{"compound": "monoclinic hafnia", "space_group": "P21/c", "system": "V(O)–S(O), charge +1, spin 1/2, on the O site with 3 Hf at a mean 2.08 Å and the O site with 3 Hf at a mean 2.08 Å, about C1 symmetry, nucleus: Hf with 6 O at 2.04 to 2.22 Å, with the most spin", "method": "DD-PBE0 on HSE06 geometries", "remark": "hardly checked against measurements for such a metal; the orbital term is left out, and may be large; the isotropic part lacks core polarization", "isotropic ¹⁷⁷Hf hyperfine coupling a [MHz]": 88.4, "axial ¹⁷⁷Hf hyperfine coupling b (A∥ = a + 2b) [MHz]": 11.1}